Calculations on hexagonal cadmium(II) sulfide with r²SCAN+rVV10 yield a bulk modulus of 63 GPa. In the lab, it shows a bulk modulus of 61.5 GPa.
Calculations on CdNiPtO4 (P4122, No. 91) with r²SCAN+U yield a bulk modulus of 170 GPa.
Calculations on MnTi2O4 (Pnnm, No. 58) with DFT (r2SCAN) yield a bulk modulus of 176 GPa.
Calculations on LiCuRu4O8 (F-43m) with DFT (r2SCAN) yield a bulk modulus of 158 GPa.
With DFT (r2SCAN), we obtain for BaMgSnWO6 (R3m, No. 160) a bulk modulus of 97 GPa.
Calculations on Sc3ZnH4 (P4/mmm) with DFT (r2SCAN) yield a bulk modulus of 92 GPa.
Calculations on Y3Cu3O8 (P21, No. 4) with DFT (r2SCAN) yield a bulk modulus of 131 GPa.
Calculations on Cs3NiO3 (P21/c, No. 14) with r²SCAN+U yield a bulk modulus of 30 GPa.
With DFT (r2SCAN), we obtain for AgAuI2 (Cc, No. 9) a bulk modulus of 8 GPa.
Calculations on BaRu2H6 (Fd-3m, No. 227) with DFT (r2SCAN) yield a bulk modulus of 99 GPa.
With r²SCAN+rVV10, we obtain for Tl2PbS2 (R-3m, No. 166) a bulk modulus of 30 GPa.
Calculations on LiAg2SbS4 (Pmn21, No. 31) with DFT (r2SCAN) yield a bulk modulus of 40 GPa.
With r²SCAN+rVV10, we obtain for TlCuSe4 (P212121) a bulk modulus of 28 GPa.
With DFT (r2SCAN), we obtain for Y3Cu2AuTe6 (P31m, No. 157) a bulk modulus of 54 GPa.
With DFT (r2SCAN), we obtain for HfTa2ON4 (Cmcm) a bulk modulus of 209 GPa.
With DFT (r2SCAN), we obtain for K5AlO4 (Pbca, No. 61) a bulk modulus of 36 GPa.